DFT results

Within HSE03, Pt1 Ru1 W2 [P4/mmm] (remark: doubtful) is found to have an electronic DOS in a window of about ±0.2 eV centered on the Fermi energy of 0.383 states/eV per atom.